Relaxed structures from a DFT study of interstitial H near the interface of amorphous HfO2 on amorphous Al2O3

They can include metastable forms and reference structures, such as a clean host or a free molecule. Learned potentials proposed many of the starting structures, and made any amorphous part.

A periodic cell (Al52HHf40O158, charge -1), relaxed in r2SCAN:
251
Lattice="11 0 0 0 11 0 0 0 23.3476" pbc="T T T"
Al 7.779 5.735 0.034
Al 3.305 7.19 0.037
O 0.757 4.537 0.152
Hf 0.042 6.572 0.278
Hf 1.193 9.534 0.337
Hf 4.709 2.317 0.441
O 2.417 0.195 0.508
O 9.673 3.091 0.513
O 3.761 5.486 0.534
O 7.087 7.26 0.652
Hf 8.17 1.845 0.809
Hf 4.508 10.024 0.987
Hf 8.041 8.96 1.118
O 1.733 7.638 1.177
O 10.012 8.221 1.162
O 4.418 7.86 1.339
O 8.595 10.979 1.444
O 7.48 4.985 1.634
O 0.996 1.966 1.671
O 6.295 9.851 1.834
O 5.064 3.78 1.935
Hf 5.37 5.855 1.87
O 4.384 1.155 1.987
O 10.184 5.637 2.025
Hf 0.051 3.779 2.175
O 0.835 9.915 2.322
O 7.007 1.755 2.535
O 3.392 9.953 2.645
Hf 2.341 0.756 2.756
O 1.635 4.441 3.038
Hf 2.891 8.013 3.096
Hf 10.643 8.397 3.151
O 8.427 9.056 3.187
O 3.891 6.292 3.313
Hf 8.429 5.252 3.405
Hf 7.353 10.929 3.415
O 9.532 3.454 3.546
O 6.583 6.465 3.531
Hf 5.299 2.645 3.641
O 1.157 7.241 3.72
O 3.496 1.84 4.123
O 9.426 6.976 4.172
O 8.998 0.573 4.418
O 1.275 0.872 4.444
O 7.083 3.934 4.37
O 4.516 4.242 4.591
Hf 2.617 5.14 4.605
Hf 7.497 7.949 4.787
O 6.377 9.74 4.771
O 6.45 1.495 5.016
O 3.258 8.535 4.966
O 10.759 9.184 4.973
Hf 8.392 2.47 5.125
Hf 10.766 0.136 5.486
O 1.909 3.491 5.532
Hf 5.722 5.553 5.639
O 7.771 6.011 5.716
O 5.793 7.575 5.911
O 10.049 5.006 6.038
O 1.332 6.022 6.037
Hf 10.557 7.164 6.05
O 4.207 0.246 6.054
Hf 2.659 1.62 6.101
Hf 4.668 9.261 6.077
O 10.257 2.051 6.219
O 8.629 8.542 6.289
O 3.815 5.873 6.447
O 1.451 0.02 6.81
O 4.4 2.818 6.961
O 8.062 3.177 6.956
Hf 0.635 4.095 6.982
O 7.741 0.813 7.142
Hf 5.674 1.209 7.15
O 0.952 8.211 7.28
O 9.946 10.564 7.373
O 6.286 5.037 7.524
Hf 8.443 5.089 7.451
Hf 7.962 9.843 7.65
Hf 2.554 6.937 7.657
O 5.891 10.152 7.744
O 1.668 2.446 7.791
O 9.757 6.77 7.836
O 3.704 8.684 7.867
Hf 9.317 1.66 8.146
Hf 0.662 9.939 8.326
O 10.114 3.741 8.386
O 1.503 5.311 8.394
O 3.845 0.781 8.636
Hf 4.916 4.006 8.613
O 6.016 2.306 8.917
O 8.088 8.63 9.173
O 0.056 0.914 9.304
O 4.123 5.888 9.293
O 8.407 5.421 9.52
Hf 4.271 9.944 9.451
Hf 2.19 1.667 9.596
O 3.217 3.506 9.644
Hf 9.439 7.263 9.812
O 2.102 10.333 9.756
O 2.221 7.293 9.93
O 10.954 8.685 9.873
O 8.723 2.284 9.976
O 5.733 8.472 10.045
Hf 2.225 5.204 10.273
Hf 9.712 4.024 10.36
O 0.857 3.718 10.527
O 5.84 10.914 10.468
O 5.602 3.968 10.788
Hf 4.516 7.167 10.849
Hf 5.627 1.852 10.871
Hf 7.398 9.637 10.901
O 10.544 5.955 10.999
Hf 10.078 0.739 11.159
O 3.724 1.495 11.222
Hf 1.474 8.88 11.324
O 3.575 8.953 11.262
O 8.506 7.905 11.531
O 1.264 1.398 11.573
O 8.175 0.319 11.871
O 10.114 2.658 12.001
O 8.154 4.295 11.995
O 3.219 5.921 12.016
O 6.165 6.505 12.009
H 8.127 3.331 12.078
Al 6.384 4.766 12.096
O 10.928 10.099 12.1
Al 0.834 3.092 12.201
Al 2.727 1.187 12.687
O 6.459 2.134 12.725
Al 10.739 6.206 12.739
O 1.092 7.406 12.812
Al 7.494 7.398 12.922
O 6.874 9.132 12.942
O 0.61 4.699 13.096
O 2.097 10.455 13.224
O 2.225 2.873 13.347
Al 8.118 1.281 13.392
O 9.045 6.214 13.502
O 4.24 0.637 13.623
Al 2.715 6.612 13.606
O 9.789 0.717 13.772
Al 0.307 10.681 13.849
O 6.57 4.599 13.879
O 3.511 8.192 14.002
Al 8.347 4.582 14.099
Al 5.596 1.558 14.188
Al 3.559 10.018 14.243
O 8.639 2.835 14.272
O 4.371 5.868 14.485
O 6.978 0.495 14.577
Al 1.504 4.071 14.649
Al 6.822 9.714 14.609
O 6.765 7.324 14.718
O 0.853 1.211 14.899
Al 10.22 2.118 14.937
Al 4.886 7.544 15.005
O 1.932 5.829 15.055
Al 5.359 4.612 15.156
O 10.818 9.644 15.211
O 5.17 9.492 15.273
O 5.209 2.801 15.414
O 10.819 3.818 15.373
O 8.205 9.21 15.617
O 8.404 5.203 15.838
O 3.082 10.829 15.769
Al 8.177 7.362 15.908
Al 2.191 1.356 16.026
O 2.399 3.209 15.977
O 9.952 7.09 16.19
Al 9.32 10.44 16.341
O 9.653 1.243 16.361
Al 10.24 5.195 16.452
Al 0.042 8.463 16.495
O 4.289 7.347 16.672
Al 2.271 6.268 16.79
O 5.84 4.904 16.895
Al 4.334 10.311 16.995
O 1.614 7.933 17.14
Al 5.503 2.393 17.184
O 5.306 0.719 17.383
O 7.242 2.863 17.391
Al 7.617 4.678 17.366
O 0.716 5.533 17.36
O 7.338 7.187 17.491
Al 8.515 1.67 17.594
O 10.332 9.701 17.63
O 8.01 10.997 17.612
O 2.487 1.562 17.738
Al 2.529 3.398 17.772
Al 5.588 7.628 17.812
O 3.182 5.182 17.883
O 9.585 4.401 17.959
O 5.505 9.341 18.02
O 2.944 10.082 18.193
O 4.401 3.177 18.42
Al 4.884 4.992 18.464
Al 2.104 8.668 18.681
Al 6.836 10.291 18.68
O 1.16 3.555 18.944
Al 0.161 5.063 19.038
O 7.615 5.157 19.092
Al 2.68 0.522 19.244
O 9.154 2.071 19.155
O 5.298 6.595 19.176
Al 10.68 10.386 19.236
Al 8 7.014 19.277
O 0.847 0.647 19.542
O 9.719 6.921 19.512
O 7.634 8.902 19.494
Al 8.823 3.866 19.606
O 0.674 9.003 19.677
O 3.056 7.942 19.942
O 1.114 6.278 19.969
O 6.697 0.46 20.086
Al 0.988 2.317 20.198
O 2.742 2.011 20.283
O 5.346 4.46 20.278
Al 3.965 3.232 20.403
O 9.444 10.785 20.402
Al 8.265 1.294 20.538
Al 10.998 7.578 20.475
O 3.776 10.67 20.531
O 10.269 4.262 20.559
Al 2.687 6.339 20.794
O 7.828 3.06 20.852
Al 5.724 6.118 20.994
O 7.251 7.023 20.99
O 2.975 4.559 21.125
Al 3.976 8.914 21.144
Al 7.244 8.758 21.208
Al 5.281 0.336 21.257
O 5.066 2.267 21.419
O 5.657 9.407 21.528
Al 6.386 3.518 21.647
O 4.323 6.995 21.719
O 0.483 2.439 21.909
O 0.06 8.112 22.181
Al 9.526 10.636 22.157
O 8.468 1.03 22.303
Al 10.383 3.9 22.37
O 6.412 5.128 22.412
O 1.94 6.383 22.436
O 8.368 9.32 22.452
O 9.436 5.564 22.739
O 3.119 8.992 22.778
Al 2.51 4.599 22.914
O 0.071 10.976 22.88
O 5.185 0.416 23.035
O 2.84 2.834 23.227
Al 1.359 1.59 23.283
O 6.635 2.754 23.285

A periodic cell (Al52HHf40O158, net moment 1 μB), relaxed in r2SCAN:
251
Lattice="11 0 0 0 11 0 0 0 23.3476" pbc="T T T"
Al 7.781 5.751 0.007
Al 3.32 7.183 0.051
O 0.765 4.536 0.164
Hf 0.053 6.573 0.277
Hf 1.206 9.529 0.351
O 2.429 0.191 0.538
Hf 4.709 2.305 0.46
O 9.683 3.093 0.52
O 3.767 5.474 0.556
O 7.11 7.277 0.638
Hf 8.18 1.857 0.829
Hf 4.517 10.013 1.007
Hf 8.057 8.964 1.113
O 1.737 7.636 1.204
O 10.029 8.229 1.172
O 4.426 7.845 1.364
O 8.601 10.994 1.48
O 7.484 4.995 1.613
O 1.006 1.962 1.691
O 6.312 9.845 1.843
Hf 5.369 5.835 1.876
O 4.408 1.149 2.022
O 5.069 3.766 1.977
O 10.194 5.644 2.031
Hf 0.079 3.784 2.166
O 0.846 9.917 2.345
O 7.054 1.77 2.618
O 3.404 9.941 2.668
Hf 2.348 0.744 2.774
O 1.649 4.438 3.066
Hf 2.892 8.001 3.114
Hf 10.647 8.406 3.156
O 8.445 9.06 3.194
O 3.903 6.283 3.347
Hf 8.447 5.27 3.362
Hf 7.382 10.914 3.415
O 9.543 3.466 3.522
O 6.599 6.471 3.519
Hf 5.306 2.633 3.679
O 1.147 7.242 3.756
O 3.497 1.829 4.158
O 9.424 6.982 4.179
O 7.098 3.967 4.361
O 8.987 0.568 4.495
O 1.262 0.867 4.458
O 4.529 4.229 4.634
Hf 2.635 5.126 4.629
Hf 7.471 7.942 4.76
O 6.361 9.753 4.761
O 3.242 8.532 4.991
O 10.77 9.181 5.003
O 6.477 1.539 5.141
Hf 8.41 2.514 5.073
Hf 10.783 0.121 5.512
O 1.907 3.496 5.573
Hf 5.735 5.557 5.664
O 7.767 6.046 5.752
O 5.773 7.584 5.906
O 10.069 5.01 6.036
Hf 10.607 7.15 6.027
O 4.2 0.263 6.115
Hf 2.657 1.635 6.134
O 1.363 6.03 6.067
Hf 4.656 9.282 6.081
O 10.287 2.072 6.221
O 8.596 8.609 6.239
O 3.833 5.847 6.512
O 1.43 0.036 6.848
O 8.096 3.172 6.922
O 4.361 2.817 7.001
Hf 0.634 4.121 7.019
Hf 5.684 1.239 7.208
O 0.956 8.215 7.316
O 7.745 0.828 7.506
O 6.296 5.015 7.539
Hf 8.454 5.094 7.46
O 9.92 10.598 7.47
Hf 7.961 9.801 7.619
Hf 2.579 6.945 7.699
O 5.901 10.138 7.737
O 1.631 2.451 7.836
O 9.758 6.791 7.804
O 3.672 8.73 7.888
Hf 9.434 1.78 8.117
O 10.091 3.783 8.425
O 1.472 5.348 8.431
Hf 0.671 9.931 8.368
Hf 4.866 4.054 8.616
O 3.859 0.824 8.721
O 5.983 2.364 8.947
O 8.071 8.561 9.105
O 4.056 5.925 9.295
O 0.021 0.924 9.39
O 8.398 5.449 9.518
Hf 4.231 9.98 9.471
Hf 2.126 1.709 9.662
O 3.189 3.534 9.704
Hf 9.488 7.236 9.792
O 2.093 10.364 9.791
O 10.942 8.717 9.91
O 8.731 2.252 9.997
O 2.199 7.324 9.999
O 5.655 8.43 9.97
H 8.1 0.649 10.113
O 8.558 10.781 10.155
Hf 2.115 5.212 10.319
O 0.822 3.662 10.547
Hf 9.566 4.028 10.53
O 5.869 10.936 10.551
O 5.595 4.021 10.792
Hf 5.497 1.915 10.873
Hf 4.428 7.13 10.897
Hf 7.188 9.352 10.859
O 10.63 5.961 10.986
Hf 10.141 0.795 11.34
O 3.625 1.494 11.269
O 3.591 8.974 11.286
Hf 1.477 8.899 11.378
O 8.48 7.821 11.478
O 1.204 1.393 11.672
O 8.24 4.481 12.047
Al 6.506 4.803 12.038
O 3.183 5.911 12.04
O 6.142 6.562 12.005
O 10.125 2.71 12.118
O 10.893 10.079 12.159
Al 0.839 3.139 12.256
O 6.435 2.101 12.673
Al 2.69 1.191 12.764
Al 10.759 6.252 12.753
O 1.107 7.444 12.843
O 6.975 9.156 12.917
Al 7.544 7.356 12.959
O 0.644 4.752 13.109
O 2.086 10.433 13.236
Al 8.124 1.489 13.357
O 2.227 2.896 13.381
O 9.102 6.339 13.566
O 4.214 0.647 13.655
O 9.777 0.73 13.696
Al 2.737 6.607 13.653
O 6.575 4.63 13.839
Al 0.307 10.664 13.897
Al 8.363 4.603 13.975
O 3.528 8.197 14.001
Al 5.597 1.553 14.18
O 8.648 2.885 14.349
Al 3.565 10.012 14.261
O 7.026 0.527 14.505
O 4.37 5.891 14.492
Al 6.862 9.751 14.598
Al 1.527 4.084 14.687
O 6.774 7.339 14.7
O 0.847 1.2 14.898
Al 10.223 2.138 14.949
Al 4.911 7.563 15.009
Al 5.385 4.631 15.121
O 1.939 5.836 15.089
O 5.2 9.518 15.233
O 10.809 9.647 15.245
O 5.223 2.828 15.37
O 10.849 3.818 15.379
O 8.214 9.207 15.614
O 8.412 5.236 15.801
O 3.051 10.791 15.785
Al 8.2 7.333 15.892
O 2.411 3.193 15.997
Al 2.186 1.338 16.052
O 9.971 7.096 16.224
O 9.641 1.224 16.341
Al 10.237 5.2 16.446
Al 9.312 10.425 16.368
Al 0.049 8.465 16.532
O 4.331 7.394 16.677
Al 2.252 6.265 16.823
O 5.846 4.904 16.877
Al 4.342 10.32 17.003
Al 5.501 2.429 17.144
O 1.625 7.936 17.167
O 5.275 0.76 17.285
Al 7.633 4.675 17.333
O 7.244 2.865 17.367
O 0.709 5.528 17.376
O 7.36 7.199 17.489
Al 8.506 1.67 17.58
O 8.008 10.993 17.622
O 10.334 9.705 17.659
O 2.472 1.554 17.76
Al 2.54 3.394 17.79
Al 5.621 7.655 17.821
O 9.574 4.385 17.939
O 3.191 5.196 17.897
O 5.536 9.376 18.032
O 2.969 10.084 18.22
O 4.406 3.186 18.415
Al 4.902 5.005 18.455
Al 2.123 8.672 18.703
Al 6.887 10.263 18.722
O 1.169 3.562 18.96
O 9.135 2.067 19.149
Al 0.155 5.068 19.052
O 7.614 5.149 19.073
O 5.323 6.609 19.18
Al 2.691 0.521 19.268
Al 8.016 6.989 19.277
Al 10.694 10.391 19.259
O 9.739 6.888 19.518
O 7.667 8.877 19.524
O 0.86 0.646 19.578
Al 8.816 3.858 19.594
O 0.684 9.001 19.692
O 1.125 6.27 19.989
O 3.067 7.939 19.965
O 6.708 0.453 20.102
Al 1.006 2.324 20.212
O 2.76 2.015 20.294
O 5.359 4.46 20.277
Al 3.985 3.236 20.404
O 9.45 10.797 20.415
Al 8.27 1.301 20.55
Al 0.01 7.572 20.481
O 10.264 4.25 20.556
O 3.784 10.667 20.561
Al 2.698 6.334 20.807
O 7.838 3.065 20.872
Al 5.731 6.114 20.995
O 7.276 6.997 21.011
O 2.992 4.556 21.144
Al 7.261 8.734 21.234
Al 3.99 8.91 21.163
Al 5.292 0.331 21.274
O 5.076 2.267 21.436
O 5.676 9.397 21.545
Al 6.391 3.514 21.664
O 4.336 6.99 21.737
O 0.495 2.443 21.923
O 0.074 8.112 22.19
Al 9.543 10.65 22.165
O 8.478 1.037 22.326
Al 10.385 3.898 22.367
O 6.4 5.123 22.427
O 1.953 6.38 22.456
O 8.391 9.329 22.462
O 9.448 5.565 22.741
O 3.133 8.987 22.804
Al 2.52 4.591 22.923
O 0.086 10.98 22.9
O 5.186 0.41 23.055
O 2.844 2.828 23.25
Al 1.363 1.583 23.296
O 6.634 2.751 23.317

A periodic cell (Al52HHf40O158, net moment 1 μB), relaxed in r2SCAN:
251
Lattice="11 0 0 0 11 0 0 0 23.3476" pbc="T T T"
Al 3.309 7.178 0.028
O 0.759 4.529 0.148
Hf 0.045 6.566 0.265
Hf 1.204 9.523 0.326
Hf 4.702 2.299 0.445
O 2.429 0.186 0.514
O 9.675 3.086 0.506
O 3.756 5.469 0.533
O 7.105 7.272 0.624
Hf 8.173 1.851 0.815
Hf 4.514 10.006 0.989
Hf 8.051 8.959 1.104
O 1.738 7.631 1.172
O 10.018 8.217 1.16
O 4.421 7.841 1.336
O 8.593 10.989 1.47
O 7.477 4.983 1.589
O 0.998 1.952 1.668
Hf 5.36 5.828 1.85
O 6.302 9.836 1.843
O 4.401 1.142 2.003
O 5.061 3.762 1.954
O 10.18 5.625 2.007
Hf 0.069 3.772 2.153
O 0.847 9.909 2.319
O 7.041 1.765 2.596
O 3.403 9.937 2.65
Hf 2.341 0.738 2.75
O 1.641 4.435 3.035
Hf 2.885 7.996 3.081
Hf 10.644 8.405 3.143
O 8.435 9.059 3.18
Hf 8.437 5.256 3.336
O 3.896 6.279 3.32
Hf 7.372 10.916 3.403
O 9.537 3.46 3.519
O 6.591 6.463 3.487
Hf 5.295 2.632 3.661
O 1.143 7.232 3.704
O 3.482 1.833 4.127
O 9.411 6.969 4.148
O 7.085 3.959 4.34
O 1.251 0.875 4.433
O 8.971 0.576 4.484
O 4.508 4.224 4.613
Hf 2.609 5.139 4.605
Hf 7.458 7.924 4.724
O 6.396 9.76 4.793
O 3.211 8.524 4.963
O 10.753 9.194 4.973
O 6.458 1.537 5.119
Hf 8.389 2.516 5.075
Hf 10.767 0.135 5.49
O 1.891 3.497 5.541
Hf 5.7 5.552 5.646
O 7.738 6.036 5.733
O 5.757 7.583 5.864
O 10.027 5.027 6.042
O 1.306 6.032 6.022
Hf 10.526 7.158 6.031
Hf 4.629 9.272 6.049
O 4.183 0.257 6.059
Hf 2.64 1.629 6.095
O 10.277 2.086 6.221
O 8.614 8.543 6.21
O 3.796 5.877 6.451
O 1.421 0.028 6.815
O 8.067 3.164 6.927
O 4.348 2.815 6.996
Hf 0.609 4.101 6.981
Hf 5.641 1.226 7.197
O 0.906 8.218 7.271
Hf 8.416 5.096 7.445
O 9.889 10.604 7.415
O 7.707 0.817 7.463
O 6.258 5.013 7.522
Hf 7.907 9.813 7.505
Hf 2.514 6.954 7.634
O 5.861 10.108 7.693
O 1.634 2.442 7.81
O 9.679 6.822 7.822
O 3.684 8.684 7.853
Hf 9.39 1.754 8.13
Hf 0.645 9.94 8.336
O 10.057 3.808 8.398
O 1.516 5.295 8.363
O 3.852 0.763 8.639
Hf 4.87 4.024 8.633
O 5.981 2.348 8.942
O 8.22 8.945 9.191
O 0.058 0.879 9.326
O 4.109 5.909 9.316
Hf 4.291 9.911 9.436
O 8.347 5.482 9.509
Hf 2.204 1.644 9.584
O 3.174 3.51 9.698
Hf 9.414 7.325 9.801
O 2.109 10.323 9.753
O 2.107 7.3 9.873
O 10.928 8.725 9.879
O 8.849 2.24 10.018
O 5.782 8.471 10.049
Hf 2.172 5.249 10.263
Hf 9.572 4.113 10.448
O 5.882 10.953 10.397
O 0.754 3.809 10.553
O 5.622 3.986 10.801
Hf 5.613 1.883 10.903
Hf 4.595 7.119 10.879
O 10.511 6.054 11
Hf 7.366 9.669 10.986
Hf 10.138 0.707 11.221
O 3.719 1.468 11.232
O 3.598 8.898 11.217
Hf 1.496 8.841 11.293
O 8.423 7.905 11.479
O 1.251 1.465 11.575
O 8.177 0.353 11.866
O 3.189 5.966 11.991
O 6.178 6.49 12.032
O 10.164 2.735 12.12
O 8.266 4.449 12.053
Al 6.527 4.738 12.068
O 10.947 10.075 12.11
Al 0.912 3.188 12.202
Al 2.724 1.198 12.704
O 6.436 2.11 12.756
Al 10.732 6.273 12.753
O 1.103 7.438 12.823
H 9.543 2.925 12.885
Al 7.501 7.392 12.94
O 6.878 9.144 12.963
O 0.599 4.753 13.118
O 2.1 10.474 13.218
Al 8.073 1.286 13.39
O 2.247 2.91 13.359
O 4.226 0.64 13.647
O 9.062 6.367 13.567
Al 2.723 6.622 13.612
O 9.819 0.751 13.709
O 6.576 4.592 13.872
Al 0.324 10.665 13.865
Al 8.348 4.636 13.992
O 3.517 8.205 13.997
Al 5.579 1.553 14.221
O 8.738 2.866 14.163
Al 3.55 10.021 14.257
O 4.366 5.88 14.47
O 6.987 0.496 14.6
Al 6.819 9.707 14.647
Al 1.522 4.09 14.681
O 6.75 7.335 14.721
O 0.869 1.194 14.919
Al 10.267 2.097 14.971
Al 4.882 7.546 15.01
Al 5.364 4.622 15.136
O 1.942 5.841 15.067
O 10.808 9.639 15.214
O 5.166 9.498 15.284
O 5.197 2.817 15.409
O 10.847 3.793 15.387
O 8.212 9.192 15.62
O 8.422 5.19 15.794
O 3.064 10.806 15.784
Al 8.198 7.329 15.881
Al 2.209 1.348 16.048
O 2.414 3.203 15.988
O 9.968 7.081 16.21
O 9.603 1.223 16.331
Al 10.248 5.189 16.446
Al 9.306 10.415 16.364
Al 0.049 8.457 16.504
O 4.296 7.351 16.677
Al 2.28 6.271 16.806
O 5.845 4.909 16.881
Al 4.34 10.304 17.001
O 1.621 7.933 17.148
Al 5.495 2.405 17.172
O 5.292 0.732 17.329
Al 7.627 4.678 17.336
O 7.24 2.86 17.357
O 0.727 5.519 17.358
O 7.357 7.171 17.477
Al 8.486 1.653 17.59
O 10.342 9.701 17.637
O 8.006 10.973 17.625
O 2.493 1.561 17.755
Al 2.537 3.401 17.783
Al 5.609 7.625 17.806
O 9.581 4.395 17.942
O 3.193 5.186 17.897
O 5.524 9.342 18.025
O 2.958 10.079 18.206
O 4.408 3.177 18.422
Al 4.902 4.992 18.462
Al 2.113 8.666 18.688
Al 6.863 10.255 18.712
O 1.164 3.553 18.948
Al 0.159 5.061 19.036
O 9.132 2.065 19.143
O 7.611 5.138 19.075
O 5.323 6.597 19.177
Al 10.691 10.384 19.244
Al 2.69 0.517 19.257
Al 8.007 6.985 19.274
O 9.729 6.893 19.509
O 7.652 8.868 19.512
O 0.855 0.644 19.552
Al 8.818 3.857 19.594
O 0.679 8.997 19.681
O 3.065 7.932 19.943
O 1.119 6.27 19.968
O 6.705 0.447 20.092
Al 0.999 2.316 20.2
O 2.751 2.005 20.293
O 5.354 4.453 20.277
Al 3.977 3.225 20.4
O 9.448 10.79 20.4
Al 8.267 1.293 20.544
O 10.267 4.248 20.547
Al 0.003 7.568 20.47
O 3.786 10.661 20.542
Al 2.692 6.328 20.787
O 7.837 3.059 20.866
Al 5.726 6.107 20.992
O 7.271 6.99 21.008
O 2.983 4.551 21.124
Al 3.987 8.903 21.143
Al 7.256 8.728 21.225
Al 5.29 0.325 21.263
O 5.073 2.257 21.424
O 5.671 9.39 21.533
Al 6.387 3.508 21.655
O 4.328 6.985 21.721
O 0.485 2.435 21.908
O 0.067 8.11 22.178
Al 9.54 10.64 22.151
O 8.474 1.026 22.315
Al 10.38 3.892 22.356
O 6.391 5.117 22.421
O 1.942 6.373 22.432
O 8.386 9.322 22.45
O 9.443 5.561 22.723
O 3.126 8.984 22.779
Al 2.51 4.586 22.905
O 0.083 10.975 22.88
O 5.191 0.403 23.042
O 2.838 2.822 23.229
Al 1.359 1.576 23.277
O 6.628 2.743 23.302
Al 7.778 5.748 23.339
